Compound  Case  Theory  Remark  Result
amorphous Al2O3 with 7.2 OH/nm²  reaction O-[C4H12NSi]* + AlMe2(OiPr) → O-AlMe(OiPr)* + [C4H12NSi]Me (AlMe2(OiPr) = isopropoxodimethylaluminium) at a full inhibitor layer of bis(dimethylamino)dimethylsilane (bound by SiMe2(NMe2)2 + H* → SiC4H12N* + C2H7N; 1.8 per nm²), less one molecule per cell,, supercell area of 1.11 nm²  r2SCAN+rVV10  not checked against measurements; one patch of a glass that a learned potential made; other bonds change too; the slab has a lower form  ΔE_rxn (separated reactants → adsorbed products) -1.98 eV; ΔE_rxn (separated reactants → separated products) -0.98 eV
equilibrium [InCl3(H2O)3](aq) + Cl⁻(aq) ⇌ [InCl4(H2O)2]⁻(aq) + H2O  -  DLPNO-CCSD(T)/CBS//B3LYP-D4 plus ωB97M-V/SMD solvation with no outer waters  the same calculation in ωB97M-V/SMD missed its lab check; the method's mean absolute error on like measurements is 9.5 log units  common logarithm of the equilibrium binding constant at 25 °C 8.8
amorphous In-Ga oxide (In:Ga = 3:1)  In atom (bonded to 6 O; 3.69 Å from the defect) at interstitial H (charge +1; as a hydroxyl; nearest metals In at 2.7 Å, In at 2.8 Å, In at 2.8 Å, Ga at 3.0 Å and In at 3.2 Å)  r2SCAN  such values missed their lab check, which had only other elements; a learned potential made the glass; includes a lasting rearrangement of the glass  C_Q(¹¹⁵In) 147 MHz; η (EFG) 0.77
P42/nmc tetragonal HfO2, Gd on 6.25% of cation sites, compensating O vacancies on 1.56% of O sites  epitaxially strained to the (111) plane of the polar phase at -2% biaxial strain, in its own lowest-energy orientation, single Hf30Gd2O63 SQS  PBEsol  not checked against measurements; the tetragonal cell is distorted, and is tetragonal only on average; 4f levels left out  calculated energy gap (counting any defect levels) 4.2 eV